DFT results

We ran HSE06 on hydrogen interstitial near the interface between monoclinic HfO₂(001) and amorphous SiO₂ (in monoclinic-phase HfO₂ at 4.7 Å from interface 1, the +1 state bonding to 1 O and the -1 state to 3 Hf) (remark: one site in one model; a metastable level; the H stays a proton, with its electrons on the stack's own atoms; this method missed its lab check; includes rebonding) and found that its vertical level above valence band of monoclinic HfO2 (charge -1 to 0) is 0.96 eV, its relaxation energy after the vertical transition (charge -1 to 0) is 1.78 eV and its mass-weighted displacement ΔQ between the charge states (0/-1) is 6.7 amu^½ Å.